DFT results

r²SCAN+rVV10//rev-vdW-DF2 predicts that the reaction SiH2F2* → SiH2F* + F* on Mo/Si-terminated tetragonal MoSi2(110) (remark: not checked against measurements) has an energy of reaction with all species adsorbed separately of 0.61 eV.
r²SCAN+rVV10 predicts that the reaction Si-O + H2O → Si-OH + H-O of one molecule with one Si-O bond in ordinary-density a-SiO2 constructed with a bond-switching algorithm (3 typical bonds, averaged) (remark: this method missed its lab check on reaction energies; the glass is a bond-switching model; at some sites the attacked bond doesn't fully break) has a reaction energy relative to the gas-phase molecule and the pristine glass (negative = exothermic) of 0.40 eV.
rev-vdW-DF2 gives the reaction of adsorbed TiI4 with adsorbed AlCl3 to give adsorbed AlCl3I and adsorbed TiI3 on Al-terminated γ-TiAl(110) (remark: this method puts whole depositions too far uphill; an adsorbed state has a lower form, perhaps behind a barrier) an energy of reaction with all species adsorbed separately of -0.82 eV.
RPBE//r²SCAN+rVV10 predicts that the etch step (*Ge)2(*SiH)GeH + F(g) → (*Ge)2(*SiH)Ge• + HF(g) (F• taking H) on Si0.5Ge0.5(100)-(2×1), with one H on each dimer atom (1.22 nm² cell) (remark: not checked against measurements; one random arrangement of the alloy) has a relative energy of the separated products (separated reactants = 0) of -2.97 eV, a ΔE (separated reactants → adsorbed products) of -2.95 eV and an energy required to desorb the volatile reaction product of -0.02 eV.
rev-vdW-DF2 predicts that the reaction Ru(Me-amd)(CO)* → Ru(CO)* + Me-amd* on Ru(0001) (Me-amd: N,N'-dimethylacetamidinate) (remark: this method puts whole depositions too far uphill) has an energy of reaction with all species adsorbed separately of 0.25 eV.
r²SCAN+rVV10//rev-vdW-DF2 predicts that the decomposition of surface-bound CH3CH2NHCH3 to surface-bound CH3CHNHCH3 and hydrogen adatom on Ir(111) (remark: not checked against measurements) has an energy of reaction with all species adsorbed separately of -0.44 eV.
RPBE//rev-vdW-DF2 gives CO2* → CO* + O* on Rh(111) with 6.0 × 10¹⁴ O atoms/cm² present beforehand (slab area 1.01 × 10⁻¹⁴ cm² per cell) (remark: not checked against measurements) an energy of reaction with all species adsorbed separately of 0.36 eV.
rev-vdW-DF2 gives the reaction Ru(CH3C(O)CC(CH3)O)(acac)2* → Ru(acac)2* + CH3C(O)CC(CH3)O* on Ru/Si-terminated CsCl-type RuSi(110) (acac: acetylacetonate) (remark: this method puts whole depositions too far uphill) an energy of reaction with all species adsorbed separately of -0.34 eV.
HSE06-D3(BJ)//r²SCAN+rVV10 predicts that the reaction Ru(EtCp)* + H2 → RuH* + EtCpH on β-Si3N4(0001) with 6.0 OH and 6.0 NH per nm², carrying the product of O-H* + Ru(EtCp)2 → O-Ru(EtCp)* + EtCpH (1.50 nm² of surface per supercell) (remark: not checked against measurements; a structure isn't fully relaxed; the slab has a lower form) has an overall energy change of reaction from isolated reactants to isolated products of 3.36 eV and an energy cost of desorbing the volatile by-product of 3.20 eV.
optB88-vdW//rev-vdW-DF2 predicts that the reaction CNH2* → CNH* + H* on Mo/N-terminated β-Mo2N(001) (remark: not checked against measurements; the program warned about an electronic state) has an energy of reaction with all species adsorbed separately of 0.04 eV.
optB88-vdW//rev-vdW-DF2 predicts that the CH3N(CH2)CHC(CH2)O* → CH3NCHC(CH2)O* + CH2* reaction on nickel-terminated δ-Ni2Si(100) (axes b < a < c) (remark: not checked against measurements) has an energy of reaction with all species adsorbed separately of -0.09 eV.
HSE06-D3(BJ)//r²SCAN+rVV10 predicts that the reaction O-H* + HfCl4 → O-HfCl3* + HCl at a full inhibitor layer of butylphosphonic acid (bound by BuPO3H2 + OH* → PC4H10O3* + H2O; 4.5 per nm²), less one molecule per cell, on hydroxylated ZrO2(-111) in the monoclinic phase, with 4.5 bridging OH/nm² (1.33 nm² of surface per supercell) (remark: not checked against measurements; other bonds change too; the reference layer relaxed to a lower form) has a final-state energy with products adsorbed, relative to reactants at infinite separation of -0.23 eV.